At the r²SCAN level, Ba3Pd2Au3 in Cmcm shows an ε_1 at 633 nm of 0.22 and an imaginary part of the dielectric function at 633 nm of 10.
According to r²SCAN, TiTaPdAu in P4mm, no. 99 has an ε_1 at 633 nm of 4.0 and an imaginary part of the dielectric function at 633 nm of 31.
At the r²SCAN level, BaPdPtZn in R3m, no. 160 shows an ε_1 at 633 nm of -1.4 and an imaginary part of the dielectric function at 633 nm of 8.2.
According to r²SCAN, Ba2CuZnSn2 in P-6m2, no. 187 has an ε_1 at 633 nm of -4.1 and an imaginary part of the dielectric function at 633 nm of 9.5.
According to r²SCAN, HfZrCSe in P-6m2 has an ε_1 at 633 nm of -2.0 and an imaginary part of the dielectric function at 633 nm of 12.
At the r²SCAN level, TaFePt2 in P4/mmm, no. 123 shows an ε_1 at 633 nm of 1.8 and an imaginary part of the dielectric function at 633 nm of 28.
According to r²SCAN, Cr2CAs in R-3m has an ε_1 at 633 nm of 5.4 and an imaginary part of the dielectric function at 633 nm of 31.
At the r²SCAN level, Y2PdPt3Ge4 in P-4m2, no. 115 shows an ε_1 at 633 nm of -4.9 and an imaginary part of the dielectric function at 633 nm of 14.
At the r2SCAN+U level, Sr3Fe2GeO9 in P-3m1 shows an ε_1 at 633 nm of 1.3 and an imaginary part of the dielectric function at 633 nm of 3.3.
According to r²SCAN, SrNiAuP in P4/nmm, no. 129 has an ε_1 at 633 nm of -4.4 and an imaginary part of the dielectric function at 633 nm of 8.3.
According to r²SCAN, α-ZrSb2 has an ε_1 at 633 nm of 9.2 and an imaginary part of the dielectric function at 633 nm of 24.
At the r²SCAN level, YPtZn2Al in Imm2 shows an ε_1 at 633 nm of -13 and an imaginary part of the dielectric function at 633 nm of 11.
According to r²SCAN, FePt5 in P-62m, no. 189 has an ε_1 at 633 nm of -14 and an imaginary part of the dielectric function at 633 nm of 25.
According to r²SCAN, La2MgPd3Si4 in P-4m2, no. 115 has an ε_1 at 633 nm of -0.16 and an imaginary part of the dielectric function at 633 nm of 16.
According to r²SCAN, VCr2B2 in P4/mbm, no. 127 has an ε_1 at 633 nm of 4.7 and an imaginary part of the dielectric function at 633 nm of 27.
According to r²SCAN, CaYRhGa in Amm2, no. 38 has an ε_1 at 633 nm of -6.8 and an imaginary part of the dielectric function at 633 nm of 17.
At the r²SCAN level, Y2PdCu3Al4 in P-4m2, no. 115 shows an ε_1 at 633 nm of -9.6 and an imaginary part of the dielectric function at 633 nm of 9.3.
At the r²SCAN level, Sr2NiRhZn6 in Fm-3m shows an ε_1 at 633 nm of 3.5 and an imaginary part of the dielectric function at 633 nm of 10.
According to r²SCAN, Sr2RhZn3Sn4 in P-4m2, no. 115 has an ε_1 at 633 nm of 0.87 and an imaginary part of the dielectric function at 633 nm of 16.
At the r²SCAN level, fluorite-type CoSi2 in Fm-3m, no. 225 shows an ε_1 at 633 nm of 0.63 and an imaginary part of the dielectric function at 633 nm of 3.9.
According to r²SCAN, CaNi4Sb12 in Im-3, no. 204 has an ε_1 at 633 nm of -1.5 and an imaginary part of the dielectric function at 633 nm of 25.
At the r²SCAN level, Gd2Rh2Cd in Immm shows an ε_1 at 633 nm of 2.0 and an imaginary part of the dielectric function at 633 nm of 16.
According to r2SCAN+rVV10, Mg2InBi2 in P4/mbm, no. 127 has an ε_1 at 633 nm of -2.8 and an imaginary part of the dielectric function at 633 nm of 39.
At the r²SCAN level, CaLa3Zn2 in Pmc2_1, no. 26 shows an ε_1 at 633 nm of -8.7 and an imaginary part of the dielectric function at 633 nm of 22.
At the r²SCAN level, Zr7In3N2 in Cmmm, no. 65 shows an ε_1 at 633 nm of 8.2 and an imaginary part of the dielectric function at 633 nm of 21.
According to r²SCAN, Ti2CuAs3 in P-4m2 has an ε_1 at 633 nm of 6.4 and an imaginary part of the dielectric function at 633 nm of 20.
According to r²SCAN, Y2Ga6Al in P-3m1 has an ε_1 at 633 nm of -4.2 and an imaginary part of the dielectric function at 633 nm of 29.
According to r²SCAN, PdPtAg2 in P6_3/mmc, no. 194 has an ε_1 at 633 nm of -8.1 and an imaginary part of the dielectric function at 633 nm of 15.
At the r²SCAN level, Y6PtP2S3 in C2/m shows an ε_1 at 633 nm of -0.01 and an imaginary part of the dielectric function at 633 nm of 5.2.
According to r²SCAN, BaCa2MgRh in P4/mmm, no. 123 has an ε_1 at 633 nm of -2.3 and an imaginary part of the dielectric function at 633 nm of 12.
At the r²SCAN level, Y2Ir3Si in P6_3/mmc, no. 194 shows an ε_1 at 633 nm of 1.5 and an imaginary part of the dielectric function at 633 nm of 17.
According to r²SCAN, CuAu3GaAl in P2_1/m, no. 11 has an ε_1 at 633 nm of -19 and an imaginary part of the dielectric function at 633 nm of 21.